Calculated properties

cesium calcium bromide (CsCaBr₃) (Cmcm, #63), (100) surface, film thickness 8.6 Å; r2SCAN+D3(BJ)+SOC; conduction band minimum below the vacuum level 1.9 eV
In2TeSe (P-3m1), sheet, 1 layer; rMS-RPBEl (remark: doubtful); conduction band minimum below the vacuum level 3.9 eV
magnesium cadmium zinc oxide (Mg₂CdZnO₄) (I4̄2m, #121), (100) surface, film thickness 11.8 Å; LDA; conduction band minimum below the vacuum level 6.2 eV
K₄NaAt₅(112̄0) surface (R3̄m, #166), film thickness 10.0 Å; r2SCAN+rVV10; conduction band minimum below the vacuum level 2.1 eV